Computed values

formula  symmetry  method  Cl adsorption energy (HSE06+D4) [eV]
(01-12) CoNi3Te8 surface  R-3m, no. 166  the study of adsorption in HSE06+D4 (starting from r²SCAN's structures)  -0.34